We ran r²SCAN with independent particles and HSE06's gap, where absorption reaches 1 per μm on LiAlC (R-3m) (remark: by direct transitions alone, 1.17 eV above the indirect gap) and found that its E(α = 1 μm⁻¹) is 2.86 eV.